{"formula": "B4P3Sb", "sg": "P-43m", "xc": "r²SCAN", "energy of mixing from BSb and BP in the F-43m structure [meV/atom]": 124.3}